Calculated properties

Q: What does PBE give for PbSnSTe (space group C2/m) (+1% uniaxial deformation along [010]) (remark: doubtful: the gap is so narrow that the bands may be crossed or inverted)?
A: The calculated direct band gap is 0.169 eV.